First-principles data

At the r²SCAN level, Ag$_{4}$S$_{3}$O$_{3}$ (P1, #1) (+2% (100) biaxial strain, out-of-plane dimension fixed) shows a theoretical energy gap of 0.23 eV.
According to OFR2, CaGa$_{2}$SiN$_{4}$ (I$\bar{4}$2m, #121) has a theoretical energy gap of 1.80 eV.